When TS3 for Ti–O bond cleavage in Ti(OH)$_3$-OTi(OH)$_3$ (TiO$_2$ cluster model) by aqueous HF$_2$⁻ (no further explicit waters, etchant at 1 mol/L, a path on which the metal first binds the new group; at this point: Ti-O breaks) is calculated with ωB97M-V/SMD//B3LYP-D4, the Ti-O Wiberg bond order (bond to the leaving group) is 0.07, the intrinsic atomic orbital charge on the central Ti is 1.46 e and the intrinsic atomic orbital charge on the leaving O is -0.80 e.
When the second transition state for cleavage of the Ti–O bond in the TiO$_2$ cluster model Ti(OH)$_3$-OTi(OH)$_3$ by HF$_2$⁻ in water (1 further explicit water, etchant at 1 mol/L, a path on which the metal first binds the new group; at this point: Ti-F forms) is calculated with ωB97M-V/SMD//B3LYP-D4, the Ti-O Wiberg bond order (bond to the leaving group) is 0.67, the intrinsic atomic orbital charge on the central Ti is 1.42 e, the intrinsic atomic orbital charge on the leaving O is -0.76 e and the Ti-F Wiberg bond order (forming bond) is 0.14.
We ran ωB97M-V/SMD//B3LYP-D4 on the first transition state in the aqueous cleavage of the Ti-O bond of Ti(OSiH3)2(OH)-OSiH3 (a cluster model of a silicate of Ti) by H2O2 (keeping its O-O bond) (3 further explicit waters, etchant at 1 mol/L, a path on which the metal first binds the new group; at this point: Ti-O forms) and found that its Ti-O Wiberg bond order (bond to the leaving group) is 0.87, its intrinsic atomic orbital charge on the central Ti is 1.49 e, its intrinsic atomic orbital charge on the leaving O is -0.89 e and its Ti-O Wiberg bond order (forming bond) is 0.14.
We ran ωB97M-V/SMD//B3LYP-D4 on the first transition state for Ti-O bond cleavage by F⁻ in the TiO$_2$ cluster model Ti(OH)$_3$-OTi(OH)$_3$ in water (no further explicit waters, etchant at 1 mol/L, a path on which the metal first binds the new group; at this point: Ti-F forms) and found that its Ti-O Wiberg bond order (bond to the leaving group) is 0.94, its intrinsic atomic orbital charge on the central Ti is 1.51 e, its intrinsic atomic orbital charge on the leaving O is -0.78 e and its Ti-F Wiberg bond order (forming bond) is 0.08.